Computed values

Crystal, Space group, System, Theory, Remark, Defect formation enthalpy ΔHf [eV]
tetragonal AgRuScZr, "P4mm, No. 99", "neutral Sc_Zr, pure-element reservoirs, 32-atom supercell", DFT-PBEsol, -, -0.38
monoclinic CdMg₂S₆Zn₃, "Cm, No. 8", "neutral Cd_Mg (site 2 of 2), pure-element reservoirs, 24-atom supercell", DFT-r2SCAN, -, 1.77
AsSSi, -, "neutral V_Si in a sheet, pure-element reservoirs, 36-atom supercell", DFT-r2SCAN, -, 3.69
Hf2In4Ga, P4/mbm, "neutral Ga vacancy, 28-atom cell, from the pure elements", DFT-r2SCAN, -, 2.30
triclinic As₂PS₃Y₆, "P1̄, No. 2", "neutral V_As, pure-element reservoirs, 36-atom supercell", r2SCAN+SOC, doubtful: it includes the strain energy of another functional's geometry, 4.04
orthorhombic Li₃NbO₄, "Pmn2₁, No. 31", "neutral Li_Nb, pure-element reservoirs, 32-atom supercell", r2SCAN+D3(BJ), -, 12.83
Sr2AlBiO6, I4/m, "neutral O vacancy (6-fold site), 30-atom cell, from the pure elements", r2SCAN+D4, -, 2.97
tetragonal ordered Ga₀.₂₅Al₀.₇₅As, "I4̄2m, No. 121", "neutral V_Al (site 2 of 2), pure-element reservoirs, 32-atom supercell", MACE-MPA-0 (machine-learned potential), -, 3.28
monoclinic GeHf₂O₈Sn, "P2/m, No. 10", "neutral Ge_Hf, pure-element reservoirs, 24-atom supercell", DFT-HSE06, doubtful: it includes the strain energy of another functional's geometry, 6.34
tetragonal C₂ClN₂NiRb, "I4/mmm, No. 139", "neutral C_Cl, pure-element reservoirs, 28-atom supercell", DFT-r2SCAN, -, 8.19
orthorhombic ordered AlP₀.₇₅As₀.₂₅, "Pmm2, No. 25", "neutral V_Al (next to 4 P), pure-element reservoirs, 32-atom supercell", DFT-PBEsol, doubtful, 5.15
orthorhombic BiGa₂O₈Sb, "Cmmm, No. 65", "neutral V_Bi, pure-element reservoirs, 48-atom supercell", DFT-PBEsol, -, 10.77
cubic CMg₂OSc₆, "Fm3̄m, No. 225", "neutral V_C, pure-element reservoirs, 40-atom supercell", DFT-PBEsol, -, 2.20
Sr2Bi2O2Te3, C2/m, "neutral He interstitial, 27-atom cell, from the pure elements", r2SCAN+D3(BJ), -, 0.72
cubic MoNb₂V, "F4̄3m, No. 216", "neutral vanadium on the niobium site (next to 4 Mo and 4 Nb), pure-element reservoirs, 32-atom supercell", mBEEF, doubtful: it includes the strain energy of another functional's geometry, 0.10
triclinic ordered Sn₀.₅Ge₀.₁₂₅Si₀.₃₇₅, "P1, No. 1", "neutral V_Sn (next to 2 Si and 2 Sn), pure-element reservoirs, 32-atom supercell", DFT-r2SCAN, -, 1.56